Compound  Space group  System  Method  Remark  Result
CO2 adsorbed on the Ir(211) surface precovered with 9.1 × 10^14 CO/cm²  -  surface cell area 1.09 nm²  rev-vdW-DF2  -  net charge of the adsorbed species by Bader analysis -0.01 e; ΔΦ (after minus before adsorption) 0.03 eV; harmonic ν_max of the adsorbate 2352 cm-1
SiO2(10-10) (α-quartz) hydroxylated with 7.6 vicinal silanols per nm²  -  N atom (in C2H8N, which has no bond to the surface; bonded to 2 H and 2 C; donating 2 H bonds to O) of reacted HNMe2 (turned into C2H8N (with H from the slab, with no bond to the surface)), surface concentration Γ = 0.76 nm⁻²  r2SCAN on r2SCAN+rVV10 geometries  other products may be lower  net Bader charge of the nitrogen atom in the ground state -1.25 e; Bader charge of N with the core hole (hole charge included) -1.23 e; Bader electrons gained by the adsorbate upon core-hole creation (overestimates the charge transfer) 0.14
hydrogen-passivated Si0.5Ge0.5(100)-2×1 surface with a single H bonded to every dimer atom  -  etch step (*Si)2(*SiH)GeH → the surface without it + GeH2(g) (GeH2 leaving, with its neighbour's H), at the Ge that starts bonded to H at 1.54, Si at 2.40, Si at 2.41 and Si at 2.44 Å, whose 2.41 Å bond breaks, whose 2.40 Å bond breaks, whose 2.44 Å bond breaks, 1.22 nm² cell  r2SCAN+rVV10  this method missed its lab check on barriers; for the first to leave a perfect terrace; one random arrangement of the alloy; other bonds change too; the products lie above the transition state; the saddle covers only part of the step  overall reaction barrier, taken as the greatest climb from any state to a later one on the energy profile including desorption 5.90 eV
Ti2N  P42/mnm, tetragonal  palladium-for-titanium substitution  DFT (r2SCAN)  not checked against measurements  dissolution energy of Pd with elemental bulk Pd and Ti as reference states 2.85 eV
wurtzite GaN  P63mc  K on Ga's site, charge +1, spin 3/2, about Cs symmetry, nucleus: N with 3 Ga at 1.94 to 1.96 Å and 1 K at 2.36 Å, with the most spin, mean of 3 alike  DD-PBE0 on HSE06 geometries  a state with opposed spins is lower; the ground state is unsure  isotropic hyperfine parameter A_iso of ¹⁴N 9.10 MHz; ¹⁴N anisotropic hyperfine constant b (A∥ = a + 2b) 12.7 MHz; e²Qq/h (¹⁴N) 3.87 MHz; N↑ − N↓ in the atom's Voronoi cell 0.798 electrons
a-InGaZnO4 (low density, 4.75 g/cc)  -  O atom (neighbours Zn at 1.91 Å (which has 4 O), In at 2.07 Å (4 O), In at 2.20 Å (5 O); 2.87 Å from the defect) at an O vacancy (charge 0; the missing O was bonded to 3 In; nearest metals In at 1.8 Å, In at 1.9 Å, In at 2.3 Å, Ga at 3.2 Å and Zn at 3.6 Å), spectrum broadened by 1 eV, photon energies calibrated using the experimental ZnO peak  r2SCAN with half a core hole  not checked against measurements; a learned potential made the glass  O K-edge absorption intensity at the top of peak 1 of 4 (as a cross section) 0.64 Mb; σ_peak (O K-edge, 2nd of 4 peaks) 0.89 Mb; O K-edge XAS peak height (absolute cross section, 3rd of 4 peaks) 0.76 Mb; O K-edge XAS peak cross-section (peak 4 of 4) 0.50 Mb
monoclinic ZrO2  P21/c, monoclinic  defect pair of a carbon-for-oxygen substitution and an yttrium-for-zirconium substitution, charge 0, spin 1/2, on the O site with 3 Zr at a mean 2.09 Å, about C1 symmetry, nucleus: Zr with 7 O at 2.07 to 2.26 Å, 3.12 Å from the atom with the most spin  DD-PBE0 on HSE06 geometries  the isotropic part lacks core polarization  anisotropic component (A∥ − A_iso)/2 of the ⁹¹Zr hyperfine tensor -1.03 MHz
bare GaP(110) surface  -  reaction Mg(C5H5)2(g) → MgC5H5* + C5H5* (dissociative adsorption; MgC5H5 goes to the Ga atom and C5H5 to the P atom) at two top atoms that face each other across a trough (bare Ga and bare P), 1.25 nm² surface cell  RPBE//r2SCAN+rVV10  not checked against measurements  adsorption energy before reaction, E(adsorbed) − E(separated) 0.28 eV; energy of the product relative to the separated reactants 1.60 eV
amorphous oxide of In and Zn in the atomic ratio 1:2  -  In atom (bonded to 5 O; to 6 O without the defect; 2.23 Å from the defect) at an O vacancy (charge +2; the missing O was bonded to 2 In and 2 Zn; nearest metals Zn at 1.7 Å, In at 2.2 Å, In at 2.3 Å, Zn at 2.9 Å and Zn at 3.2 Å)  DFT (r2SCAN)  not checked against measurements; a learned potential made the glass; without the cell's charged background, about 0.2 eV higher per unit of positive charge; with the core hole its sign may differ  initial-state In 1s core-level shift (CLS) from the mean In binding energy in the defect-free film 0.24 eV; ΔEB(In 1s, initial state) with respect to the same site in the defect-free cell 0.27 eV
monolayer boron phosphide on a polar monolayer of CuInP2Se6  -  2×2 on 1×1 cells, the polar layer strained to fit, the polar layer's dipole away from boron phosphide, which lies on its side without the Cu  optB86b-vdW  not checked against measurements  VBM relative to the vacuum level above -5.302 eV; vacuum-aligned CBM (top-side vacuum reference) -4.796 eV
clean c-TaN(100) with a distorted structure  -  C atom (bonded to 3 H and C) of intact adsorbed Pt(MeCp)Me3, surface concentration Γ = 0.65 nm⁻²  r2SCAN+rVV10  the thin slab distorts; the surface is metastable, as it has a lower form; partly dissociated, with a bond stretched by over 18%  d(C–H) 1.09 angstrom; interatomic distance between bonded C atoms 1.49 angstrom; height above the topmost non-hydrogen atom of the adsorbate-free surface 3.8 angstrom
gas-phase reaction Hf(N(CH3)2)4 + Si2H6 → HfH(N(CH3)2)3 + CH3N(CH3)SiH2SiH3  -  -  transition-state theory with Eckart tunneling on r2SCAN-D4//ωB97X-D3(BJ)  not checked against measurements  log10 of the high-pressure-limit rate constant (cm³ molecule⁻¹ s⁻¹) at 100 °C -19.2; log10 of the high-pressure-limit rate constant (cm³ molecule⁻¹ s⁻¹) at 200 °C -18.5; log10 of the high-pressure-limit rate constant (cm³ molecule⁻¹ s⁻¹) at 300 °C -18.0; log10 of the high-pressure-limit rate constant (cm³ molecule⁻¹ s⁻¹) at 400 °C -17.6
bare tetragonal SrTiO3(001), SrO-ended  -  ordered monolayer of the alcohol C4H10O (R-OH → RO* + H*, R = butyl, H* on a surface anion)  r2SCAN+rVV10 on rev-vdW-DF2 geometries  this kind of calculation missed its lab check  surface density that minimises the energy per molecule, of the two values 3.3 and 4.95 3.30 molecules/nm²
amorphous HfO2 on amorphous InGaZn4O7  -  Zn atom (bonded to 2 O at 2.07 to 2.19 Å and 1 Hf at 3.23 Å; 1.7 Å from the defect's centre; 1.9 Å into the amorphous HfO2 from the interface) at an O vacancy (charge 0; 3.1 Å into the amorphous HfO2 from the interface) in a stack  HSE06 ΔSCF  atoms' shifts narrowly missed their lab check; one small model of the interface; includes a wider rearrangement of the stack  Zn 2p chemical shift relative to the same atom in the absence of the defect -0.53 eV
CuInP2S6-type monolayer of CuBiP2S6  -  relaxed from a polar start, dipole up  DFT (r2SCAN)  not checked against measurements; another form is lower than the polar one  calculated band gap Eg 2.35 eV
fivefold site of ScF3(100)  -  reaction Sc* + 3 F* + 2 N2H4(g) → Sc vacancy + ScF3(N2H4)2(g) at a top Sc atom (originally bonded to 5 F), 1.62 nm² surface cell  HSE06-D3(BJ)//r2SCAN+rVV10  not checked against measurements; includes a rearrangement of the surface; the vacancy's form may be peculiar to r2SCAN+rVV10  overall energy of reaction per atom etched 3.22 eV
rock salt Al0.75Sc0.25N with Si on 2.08% of the cation sites and C on 2.08% of the anion sites  -  stress-free, one quasi-random Al35Sc12SiCN47 cell  DFT (r2SCAN)  the same calculation in HSE06 missed its lab check  calculated band gap Eg (counting any defect levels) 2.09 eV
zinc-blende GaAs  F-43m  Si on As's site next to a vacancy of As, charge -1, spin 1/2, about C1 symmetry, nucleus: Ga with 3 As at 2.48 to 2.49 Å, with the most spin  hybrid DFT (HSE06)  this charge is never the stable one; the isotropic part lacks core polarization  gallium-69 hyperfine parameter along the principal axis of weakest coupling 2062 MHz; ⁶⁹Ga A-tensor eigenvalue of intermediate magnitude 2063 MHz; gallium-69 hyperfine parameter along the principal axis of strongest coupling 2272 MHz
SnF4 (001) surface  -  reaction SnH2* + F* + H2(g) → SnH3* + HF(g) at a top Sn atom (originally bonded to 6 F), 1.65 nm² surface cell  rev-vdW-DF2//r2SCAN+rVV10  not checked against measurements; a state may be metastable  ligand uptake energy (negative = exothermic) 0.95 eV
NO on clean Cu(100)  -  non-dissociative adsorption, θ = 0.99 nm⁻²  r2SCAN+rVV10  -  net charge of the adsorbed species by Bader partitioning -0.72 e; change in surface work function due to the adsorbate 0.27 eV; adsorbate spin magnetic moment from Hirshfeld partitioning (absolute value) 0.00 Bohr magnetons
4H-SiC  -  iridium-for-silicon substitution, 4H polytype, charge -1, spin 1, on the hexagonal site of Si, about Cs symmetry, nucleus: C with 3 Si at 1.84 Å and 1 Ir at 2.08 Å, 2.08 Å from the atom with the most spin  DD-PBE0 on HSE06 geometries  the ground state is unsure  A_iso(¹³C) 12.1 MHz; ¹³C anisotropic hyperfine parameter b (A∥ = a + 2b) 5.18 MHz; N↑ − N↓ in the atom's Voronoi cell 0.150 electrons
encounter complex in the gas-phase silyl-transfer reaction between MoBr4 and Si2Cl6 yielding Mo(SiCl3)Br3 and SiBrCl3  -  in the S = 1 spin state  ωB97X-D3(BJ)  -  r(Mo–Br) of the scissile bond 2.36 angstrom; Mayer bond order of the Mo–Br bond broken in the reaction 1.16; Si···Si separation for the bond broken by the reaction 2.31 angstrom; Mayer BO for the Si-Si bond that undergoes cleavage 0.90; distance between the Mo and Si atoms that become bonded in the reaction 4.99 angstrom; Mayer bond order of the Mo–Si bond formed in the reaction 0.00
Si(100)-(2×1):H with one H bonded to each Si of every dimer  -  band of the C-O stretch of O bonded to C and Ir (mixed with the C-C stretch of CH bonded to two C; the higher in wavenumber of 2 such; 2 modes per cell) at the reacting site after the step Si-H* + Ir(acac)3 → Si-Ir(acac)2* + Hacac, cell area 1.2 nm²  rev-vdW-DF2  the product may have lower forms  ω_harm (intensity-weighted mean) 1520 cm-1
amorphous In-Ga-Zn oxide (In:Ga:Zn = 3:1:2)  -  O atom (bonded to 2 In and 2 Zn; 2.48 Å from the defect) at interstitial H (charge +1; as a hydroxyl; nearest metals In at 2.5 Å, Ga at 2.5 Å, In at 2.6 Å, In at 2.7 Å and Zn at 2.8 Å)  LAK on r2SCAN geometries  such values missed their lab check; a learned potential made the glass  ¹⁷O C_Q 1.47 MHz
amorphous mixed oxide of indium, gallium and zinc in the atomic proportions 1:3:2  -  Ga atom (bonded to 4 O at 1.80 to 1.93 Å), sample 6, generated by quenching, no defect introduced  r2SCAN with semicore states  such values missed their lab check; a learned potential made the glass  ⁷¹Ga quadrupole coupling constant (C_Q) -21.9 MHz
pristine NiSi(010) in the Pnma setting with b as the smallest lattice parameter  -  surface Ni atom (bonded to 6 Si, and to Ti of the adsorbate; 1.3 Å below the adsorbate-free surface's top heavy atom; one of 2 alike) beside reacted TiI4 (split into I2Ti (on Ni and Si), I (on Si) and I (on Ni)), surface concentration Γ = 0.89 nm⁻²  RPBE ΔSCF on r2SCAN+rVV10 geometries  its lab check passed, but had no case like this; the thin slab distorts; the surface is metastable, as it has a lower form; other products may be lower  Ni 2p3/2 core-level shift with respect to the substrate line -0.51 eV
Mo3Al  Pm-3n, cubic  vanadium diffusing by the vacancy mechanism, substitutional on the Mo site, paired with a Mo vacancy, chemical potentials limited by the elemental phases or spontaneous vacancy formation, competing compounds neglected  optB86b-vdW on r2SCAN geometries  the same calculation in r2SCAN missed its lab check; an upper bound; diffusion in real samples may be far faster  activation energy of diffusion with equilibrium vacancies, Mo-rich 6.35 eV; activation energy of diffusion with equilibrium vacancies, Al-rich 6.05 eV
gas-phase dissociative ionization e⁻ + Te(tBu)Cl → TeCl⁺ + tBu + 2 e⁻  -  -  r2SCAN-D4//ωB97X-D3(BJ)  not checked against measurements  thermodynamic energy threshold E_thr at 0 K 10.60 eV
third transition state in the aqueous cleavage of the Ge-Ge bond of GeH(OH)2-GeH3 (a cluster model of germanium) by OH⁻ with N(CH3)4⁺  -  3 further explicit waters, etchant at 1 mol/L, its parts already together, associative path; at this point: H transfer  ωB97M-V/SMD//B3LYP-D4  -  partial charge on the central Ge from IAO population analysis 1.45 e; IAO atomic charge on the departing Ge atom -0.07 e
zb-Al0.67Sc0.33N with 4.17% P on the anion sublattice  -  fully relaxed, single Al32Sc16P2N46 SQS  r2SCAN+rVV10  not checked against measurements  relative energy (wurtzite phase = 0) 103.2 meV per formula unit
amorphous oxide of In and Zn in the atomic ratio 5:1  -  O atom (bonded to 2 In and 1 Zn; 3.97 Å from the defect) at interstitial H (charge -1; as H on metal; nearest metals In at 1.8 Å, In at 1.9 Å, In at 2.1 Å, Zn at 3.1 Å and In at 3.4 Å)  LAK on r2SCAN geometries  such values missed their lab check; a learned potential made the glass; the structure isn't a minimum in HSE06; usually not the lowest form at this charge  ¹⁷O C_Q 4.76 MHz
Ru  P63/mmc, hexagonal  O_i–S_Ru defect pair, supercell: 96 sites, separation: 3.34 Å, shared host neighbors: none, Ru neighbors of O: 4  RPBE on rescaled r2SCAN geometries  not checked against measurements; the interaction reaches far, so further shells and periodic images may matter  binding energy (positive for attraction) 0.328 eV